DFT results

r2SCAN+rVV10 run on tetragonal LiAlSe2 (110) surface [I-42d] finished: E_surf = 0.65 J/m^2
r2SCAN+U run on orthorhombic LiMo2O4 [Imma] finished: calculated electronic band gap = 1.46 eV
r2SCAN run on monoclinic GdFe3Al9 [C2/m] finished: shear modulus = 85 GPa, tensile modulus = 202 GPa
r2SCAN run on rhombohedral Mn3CoSi4 (10-11) surface [R3] finished: E_ads(H) from r2SCAN = -0.25 eV, E_ads(S) from r2SCAN = -1.45 eV, r2SCAN adsorption energy of H relative to that of S = 1.21 eV
r2SCAN run on monoclinic Ca3AlN3 [P2_1/c] finished: E_f = -1.21 eV/atom
r2SCAN+rVV10 run on MgGa2SnN4 [Pmn21] finished: V/N = 12.5 Å^3/atom
r2SCAN+rVV10 run on hexagonal CaIn2P2 [P6_3/mmc] finished: calculated direct band gap = 1.10 eV
band alignment in G0W0 (on r2SCAN's bands) run on In2Si2O7 [C2/m], (110) surface finished: G0W0 electron affinity = 3.71 eV, G0W0 driving force for photocatalytic hydrogen evolution at pH 7 = 0.32 eV, hole driving force for water oxidation (G0W0, pH 7) = 4.20 eV, G₀W₀ minimum band-edge margin for overall water splitting at neutral pH on the lowest-energy surface = 0.32 eV